Simulation summary

* nitrogen in place of oxygen plus added hydrogen close to where amorphous Al2O3 meets the (001) surface of bixbyite-phase In2O3, in bixbyite In2O3, 7.2 Å from interface 1: HSE06 (remark: one site in one model; the passivant doesn't stay bonded at the defect; an unsure charge correction; this method missed its lab check) transition level above valence band of bixbyite In2O3 (+4/0) 1.25 eV